gaseous LaCl2(NEt2)⁺ (doublet, cation of: dichloro(diethylamido)lanthanum) was studied in ωB97X-D3(BJ), where its ZPE equals 3.781 eV. An N atom (bonded to 2 C and Si, and to Hf of the surface) of intact adsorbed SiH3(NMe2) on amorphous HfO₂ bearing 6.7 OH groups per square nanometer (coverage 0.84 per nm²) was studied in PBEsol ΔSCF on r2SCAN+rVV10 geometries (remark: not checked against measurements; one small patch, and a learned potential made the glass), where its core-level N 1s binding-energy shift (relative to N bonded to 2 C and Si in gaseous SiH3(NMe2)) equals -0.55 eV. Within rev-vdW-DF2, an ordered monolayer of the thiol C11H22S (R-SH → RS* + H*, R = undec-10-enyl, H* on a surface anion) on bare AlN(10-10) (2.59 molecules per nm², 2 per cell) (remark: this kind of calculation missed its lab check) is found to have a d_SAM (top uncoated-surface atom to top adsorbate atom, excl. H) of 8.4 Å. Mg diffusion along the Σ11 (113)[11̄0] symmetric tilt grain boundary in fcc Ir was studied in DFT-PBEsol (remark: the same calculation in r2SCAN missed its lab check), where its Arrhenius activation energy for diffusion along [11̄0], including any point-defect formation term equals 3.00 eV, its Arrhenius activation energy for diffusion along [332̄], including any point-defect formation term equals 4.05 eV, its minimum activation energy over directions, referenced to bulk diffusion equals -1.59 eV and its activation energy in the easiest direction minus the bulk value, plus the segregation energy equals -1.83 eV. Within HSE06 on r2SCAN+rVV10 geometries, sphalerite-structure ZnS:Cd (33.3 at.% of cations) (stress-free, one quasi-random Zn32Cd16S48 cell) (remark: this method missed its lab check) is found to have a calculated E_gap (counting any defect levels) of 2.85 eV. a free-standing (111) slab of polar orthorhombic (Pca21) ZrO₂ with 5 cation layers (polar axis c, with 4 × (O replaced by 2 F) on each face per 46 Å² cell) was studied in one-shot HSE06 on r2SCAN+rVV10 orbitals and geometries (remark: not checked against measurements; includes the effect of the field from its faces' net charge), where its slab excess energy over the bulk crystal and isolated HF and H₂O at 0 K, divided by the combined area of both faces equals -1.068 J m⁻², its relative energy ΔE with the bulk m-phase (P21/c) and isolated HF and H₂O at 0 K as reference states equals -242.5 meV per cation and its ΔE_rxn per O exchanged for 2 F (clean-slab reference, HF consumed, H₂O formed, negative if favored) equals -1.652 eV. Within PBE0-D3(BJ)//ωB97X-D3(BJ), the gas-phase dissociative electron attachment e⁻ + Ti(NHtBu)(OMe)3 → Ti(OMe)3⁻ + NHtBu (remark: not checked against measurements) is found to have a thermochemical onset at 0 K of 3.26 eV. Within PBEsol on rescaled r2SCAN geometries, an unsupported 0.71-nm-thick nanosheet with (001) faces, made of titanium disilicide (TiSi₂) (Cmcm, No. 63) (4 atomic layers) (remark: not checked against measurements) is found to have an energy per atom relative to the bulk crystal at 0 K of 0.461 eV/atom and an effective surface energy γ_eff at 0 K (excess energy per nominal area) of 1.88 J m⁻². the reaction AlH3(N(CH3)3)* → AlH3* + N(CH3)3* on Ru(0001) precovered with 2.5 acac per nm² (1.59 nm² cell, acac: acetylacetonate) was studied in rev-vdW-DF2 (remark: this method missed its lab check on clean surfaces' barriers; the barrier may be too high, as the path starts above the reactants' lowest state; only an estimate, as no saddle converged), where its activation energy from the adsorbed reactant equals 2.10 eV and its transition-state energy relative to the gas-phase reactant equals -1.14 eV. Within binary-encounter-Bethe (BEB) theory on G0W0 levels//ωB97X-D3(BJ), gaseous SO2H2 (name: dihydridodioxosulfur) (remark: not checked against measurements) is found to have a Maxwell-averaged electron ionisation rate coefficient ⟨σv⟩ at Te = 2 eV of 5.6e-17 m³/s, a Maxwell-averaged electron ionisation rate coefficient ⟨σv⟩ at Te = 3 eV of 6.5e-16 m³/s, a Maxwell-averaged electron ionisation rate coefficient ⟨σv⟩ at Te = 5 eV of 5.6e-15 m³/s and a Maxwell-averaged electron ionisation rate coefficient ⟨σv⟩ at Te = 10 eV of 3.6e-14 m³/s. Within HSE06 on r2SCAN geometries, an O atom (bonded to 2 Ga and 1 Zn at 1.86 to 1.99 Å) in non-crystalline In–Ga–Zn oxide with [In]:[Ga]:[Zn] = 3:2:1 (defect-free, quenched sample 8) (remark: such values missed their lab check; a learned potential made the glass) is found to have a C_Q(¹⁷O) of 5.84 MHz. An O atom (neighbours Zn at 1.95 Å (which has 4 O), Zn at 2.12 Å (4 O), In at 2.19 Å (5 O), In at 2.35 Å (6 O); 2.2 Å from the defect) at an O vacancy (charge +2; the missing O was bonded to 1 In and 4 Zn; nearest metals Zn at 2.0 Å, Zn at 2.1 Å, Zn at 2.3 Å, In at 2.4 Å and Zn at 3.0 Å) in amorphous ternary oxide containing indium and zinc in a mole ratio of 1 to 3 (1 eV broadening, energy scale calibrated to ZnO's measured peak) was studied in LAK with a full core hole on r2SCAN geometries (remark: such values missed their lab check; a learned potential made the glass; includes a lasting rearrangement of the glass), where its O K-edge absorption threshold (taken at a cross-section of 0.25 Mb) equals 531.51 eV, its spectral centroid Ec of the oxygen K-edge absorption in the range 528 to 548 eV equals 538.09 eV, its O K-edge XAS peak position (1st of 2 peaks) equals 533.6 eV and its hν at the 2nd of 2 O K-edge absorption maxima equals 535.6 eV. titanium aluminide (TiAl) (P4/mmm, No. 123) (L10 structure, in shear on (001) along [110], other stresses relaxed) was studied in DFT-r2SCAN (remark: run without spin, though a magnetic state lies lower at the highest stress; past the first instability in r2SCAN), where its shortest interatomic distance d(Ti–Al) at the highest stress for pairs that were neighbours before straining equals 2.74 Å, its maximum Ti–Al bond length at peak stress (bonds as defined in the unstrained crystal) equals 3.20 Å, its smallest titanium–titanium separation at maximum stress between atoms that were neighbours at zero strain equals 2.72 Å, its longest Ti–Ti bond length at peak stress (bonds as defined in the unstrained crystal) equals 2.80 Å, its smallest aluminum–aluminum separation at maximum stress between atoms that were neighbours at zero strain equals 2.72 Å and its longest Al–Al bond length at peak stress (bonds as defined in the unstrained crystal) equals 2.80 Å. hydrolytic cleavage of the molybdenum–oxygen bond of the MoO₃ model compound MoO₂(OH)-OMoO₂OH by H2O in an aqueous medium (2 further explicit waters, in pure water, hydrolysis) was studied in LC-ωPBE-D3(BJ)/SMD//B3LYP-D4 (remark: this method missed its lab check; the change with temperature is unreliable; the metal has fewer neighbors than in many solids, so may react far more easily than its film; the metal may hold too few waters; ωB97M-V's barriers on metals are below measured ones; forms with a further bridge, which can be much lower, were left out), where its log10 of the per-bond transition state theory rate in s⁻¹ at 80 °C in pure H2O equals 5.6 and its log10 of the per-bond transition state theory rate in s⁻¹ at 160 °C in pure H2O equals 5.2. Within HSE06 on r2SCAN geometries, an In atom (bonded to 6 O at 2.14 to 2.26 Å) in non-crystalline In–Ga–Zn oxide with [In]:[Ga]:[Zn] = 4:1:1 (defect-free, quenched sample 5) (remark: such values missed their lab check, which had only other elements; a learned potential made the glass; the sign means little, as η is near 1) is found to have a quadrupole coupling constant C_Q of ¹¹⁵In of 134 MHz. An O atom (bonded to 1 In and 2 Ga at 1.85 to 2.16 Å) in amorphous ternary oxide containing indium and gallium in a mole ratio of 1 to 5 (defect-free, quenched sample 6) was studied in HSE06 on r2SCAN geometries (remark: such values missed their lab check; a learned potential made the glass), where its C_Q(¹⁷O) equals 5.75 MHz.